Within transition-state theory on rev-vdW-DF2//r2SCAN+rVV10, trimethylaluminium adsorbed on a full inhibitor layer of aniline (bound by aniline → C6H6N* + ½ H2; 2.0 per nm²), less one molecule per cell, on clean tungsten (110) surface (1.48 nm² cell, gas at 10 Pa) (remark: not checked against measurements; with estimated vibrations) is found to have a log10(equilibrium coverage) of the molecularly adsorbed species at 250 °C, as a fraction of sites and with reactions neglected of 0.0.

Within transition-state theory on r2SCAN+rVV10, RuO4 adsorbed on a full inhibitor layer of hexanethiol (bound by HexSH → C6H13S* + ½ H2; 5.7 per nm²), less one molecule per cell, on clean ruthenium (0001) surface (1.57 nm² cell, gas at 10 Pa) (remark: not checked against measurements; with estimated vibrations) is found to have a log10(equilibrium coverage) of the molecularly adsorbed species at 250 °C, as a fraction of sites and with reactions neglected of 0.0.

Within transition-state theory on rev-vdW-DF2//r2SCAN+rVV10, (2,4-dimethylpentadienyl)(ethylcyclopentadienyl)ruthenium adsorbed on a full inhibitor layer of (dimethylamino)trimethylsilane (bound by SiMe3(NMe2) + H* → SiC3H9* + C2H7N; 0.7 per nm²) on model SiOCH: methylated a-SiO2, 2.8 Si-CH3 nm⁻², 1.4 OH nm⁻² (1.45 nm² cell, gas at 10 Pa) (remark: not checked against measurements; one patch of a glass that a learned potential made; the slab may have a lower form; with estimated vibrations) is found to have a log10(equilibrium coverage) of the molecularly adsorbed species at 250 °C, as a fraction of sites and with reactions neglected of -9.9.

MoCl5 adsorbed on a full inhibitor layer of CF3COOH (bound by CF3COOH → C2OF3* + O* + ½ H2; 3.9 per nm²) on clean molybdenum (110) surface (1.54 nm² cell, gas at 10 Pa) was studied in transition-state theory on optB88-vdW//r2SCAN+rVV10 (remark: not checked against measurements; with estimated vibrations), where its log10(equilibrium coverage) of the molecularly adsorbed species at 400 °C, as a fraction of sites and with reactions neglected equals -7.7.

Within transition-state theory on r2SCAN+rVV10, tetrakis(dimethylamido)hafnium adsorbed on a full inhibitor layer of CF3COOH (bound by CF3COOH + NH2* → C2O2F3* + NH3; 3.4 per nm²) on non-crystalline Si3N4 with 4.3 surface NH2 and 4.3 surface NH per square nanometer (1.16 nm² cell, gas at 10 Pa) (remark: not checked against measurements; one patch of a glass that a learned potential made; the slab has a lower form; with estimated vibrations) is found to have a log10(equilibrium coverage) of the molecularly adsorbed species at 250 °C, as a fraction of sites and with reactions neglected of -7.7.

Within transition-state theory on r2SCAN+rVV10, tetrakis(ethylmethylamido)hafnium adsorbed on a full inhibitor layer of acetic acid (bound by AcOH → C2H3O2* + ½ H2; 6.7 per nm²) on clean copper (111) surface (1.48 nm² cell, gas at 10 Pa) (remark: not checked against measurements; with estimated vibrations) is found to have a log10(equilibrium coverage) of the molecularly adsorbed species at 250 °C, as a fraction of sites and with reactions neglected of -11.7.

Trimethylaluminium adsorbed on a full inhibitor layer of aniline (bound by aniline + OH* → C6H6N* + H2O; 4.5 per nm²) on amorphous Al2O3 with 7.2 OH per nm² (1.11 nm² cell, gas at 10 Pa) was studied in transition-state theory on r2SCAN+rVV10 (remark: not checked against measurements; one patch of a glass that a learned potential made; the slab has a lower form; with estimated vibrations), where its log10(equilibrium coverage) of the molecularly adsorbed species at 250 °C, as a fraction of sites and with reactions neglected equals -12.2.